Calculated properties

At the harmonic transition-state theory on rev-vdW-DF2 level, the reaction RuCl2(CO)3* + Zn(C2H5)* → Zn(C2H5)Cl* + RuCl(CO)3* on Ru(0001) (remark: this method missed its lab check on barriers; only an estimate, as no saddle converged; a reactant or product has no intact minimum) shows a lg(k_f/s⁻¹) at 200 °C, site-normalised, unit coverages of 2.0, a lg(k_f/s⁻¹) at 300 °C, site-normalised, unit coverages of 3.8 and a lg(k_f/s⁻¹) at 400 °C, site-normalised, unit coverages of 5.0.
According to harmonic transition-state theory on optB88-vdW//rev-vdW-DF2, the elementary step NH₃* → NH₂* + H* on N-covered Rh(111) with 6.0 preadsorbed N atoms per nm² (1.01 nm² of surface per periodic cell) (remark: the same calculation in rev-vdW-DF2 missed its lab check on clean surfaces' barriers; the layer has a lower arrangement that the search missed) has a log10 of the forward rate coefficient in s⁻¹ at 200 °C of -4.0, a log10 of the forward rate coefficient in s⁻¹ at 300 °C of -1.0, a log10 of the forward rate coefficient in s⁻¹ at 400 °C of 1.2 and a log10 of the unblocked reaction probability per gas-surface encounter at 300 °C (no blocking by the layer) of -5.4.
According to harmonic transition-state theory on RPBE//rev-vdW-DF2, the reaction Mo((CH3)3CN)2(N(CH3)2)2* → Mo(CH3C(CH2)(CH3)N)((CH3)3CN)(N(CH3)2)2* + H* on Mo(110) has a log10 of the forward rate coefficient in s⁻¹ at 200 °C of 4.1, a log10 of the forward rate coefficient in s⁻¹ at 300 °C of 5.6, a log10 of the forward rate coefficient in s⁻¹ at 400 °C of 6.7, a log10 of the reverse rate constant in s⁻¹ at 300 °C, per site at unit coverages of 4.1 and a log10 of the reactive sticking coefficient at 300 °C of -14.0.
At the harmonic transition-state theory on rev-vdW-DF2 level, c-[CCHCH(O)CHCHCH]* → CHCHCHCCHCHO* on Ir(111) (remark: this method missed its lab check on barriers) shows a log10 of the forward rate coefficient in s⁻¹ at 200 °C of 3.0, a log10 of the forward rate coefficient in s⁻¹ at 300 °C of 4.8, a log10 of the forward rate coefficient in s⁻¹ at 400 °C of 6.2 and a log10 of the reverse rate constant in s⁻¹ at 300 °C of -0.7.
According to harmonic transition-state theory on RPBE//rev-vdW-DF2, SiF₂N(CH₃)₂(ads) → SiFN(CH₃)₂(ads) + F(ads) on Si-terminated tetragonal MoSi₂(112) has a log10 of the forward rate coefficient in s⁻¹ at 200 °C of 6.2, a log10 of the forward rate coefficient in s⁻¹ at 300 °C of 7.4 and a log10 of the forward rate coefficient in s⁻¹ at 400 °C of 8.2.
At the harmonic transition-state theory on optB88-vdW//rev-vdW-DF2 level, the reaction Rh(cyclo[CCHCHCHCH])(C2H4)2* → Rh(C2H4)2* + cyclo[CCHCHCHCH]* on Si-terminated MnP-type RhSi(011) (axes b < a < c) (remark: the same calculation in rev-vdW-DF2 missed its lab check on barriers; the saddle has no imaginary mode on a rigid slab; the barrier may be too low, as DFT didn't follow the whole path) shows a log10 of the forward rate coefficient in s⁻¹ at 200 °C of 3.7, a log10 of the forward rate coefficient in s⁻¹ at 300 °C of 5.2, a log10 of the forward rate coefficient in s⁻¹ at 400 °C of 6.2 and a log10 of the reverse rate constant in s⁻¹ at 300 °C, per site at unit coverages of 1.4.
At the harmonic transition-state theory on r²SCAN+rVV10//rev-vdW-DF2 level, the loss of one H atom from adsorbed NH₂NH to the W(110) surface, leaving NHNH* and H* (remark: the same calculation in rev-vdW-DF2 missed its lab check on barriers) shows a log10 of the forward rate coefficient in s⁻¹ at 200 °C of 4.2, a log10 of the forward rate coefficient in s⁻¹ at 300 °C of 5.9, a log10 of the forward rate coefficient in s⁻¹ at 400 °C of 7.1 and a log10 of the reverse rate constant in s⁻¹ at 300 °C, per site at unit coverages of -4.3.
At the harmonic transition-state theory on rev-vdW-DF2 level, SiCl₃CH₂CHCH₂_ads → SiCl₂CH₂CHCH₂_ads + Cl_ads on silicon-terminated CoSi₂(111) (remark: this method missed its lab check on barriers) shows a log10 of the forward rate coefficient in s⁻¹ at 200 °C of 2.4, a log10 of the forward rate coefficient in s⁻¹ at 300 °C of 4.1, a log10 of the forward rate coefficient in s⁻¹ at 400 °C of 5.4, a log10 of the reverse rate constant in s⁻¹ at 300 °C, per site at unit coverages of -4.1 and a log10 of the reactive sticking coefficient at 300 °C of -9.7.